Calculated properties

When Be1 Te3 Zn2 [#156] is calculated with DFT-r2SCAN, the lowest optical phonon at the zone centre (negative if imaginary) is 41.77 cm⁻¹, the mean lattice thermal conductivity at 300 K is 18.19 W/(m K), the lattice thermal conductivity across the c axis at 300 K is 19.01 W/(m K), the lattice thermal conductivity along the c axis at 300 K is 16.56 W/(m K) and the mean lattice thermal conductivity at 300 K with a single isotope of each element is 19.09 W/(m K).
We ran DFT-HSE06 on Cu1 Fe1 Pd2 [#123] (+1.5% axial strain along [001] at fixed cross-section) (remark: doubtful: the cells may be in different spin or electronic states, so their differences needn't come from the stated change) and found that its lowest optical phonon at the zone centre (negative if imaginary) is -138.2 cm⁻¹.
When ZnNb2B6 [P6/mmm] is calculated with BEEF-vdW, the lowest optical phonon at the zone centre (negative if imaginary) is 128.7 cm⁻¹.
When Ba3 Ga4 O9 [#166] is calculated with DFT-r2SCAN, the lowest optical phonon at the zone centre (negative if imaginary) is -71.70 cm⁻¹, the mean electronic relative permittivity is 4.366, the long-wavelength refractive index (mean over directions) is 2.090 and the birefringence (extraordinary less ordinary index) is 0.051.
We ran PET-OMat-S (machine-learned potential) on Al1 Sc1 Sn1 [#63] and found that its lowest optical phonon at the zone centre (negative if imaginary) is 54.94 cm⁻¹.
We ran BEEF-vdW on zinc metasilicate [#2] and found that its lowest optical phonon at the zone centre (negative if imaginary) is 81.86 cm⁻¹.
When beta-copper(I) tetraiodomercurate(II) [#121] is calculated with DFT-PBEsol, the lowest optical phonon at the zone centre (negative if imaginary) is 38.51 cm⁻¹.
When B6 Ge1 [#166] is calculated with DFT-r2SCAN, the lowest optical phonon at the zone centre (negative if imaginary) is 146.5 cm⁻¹.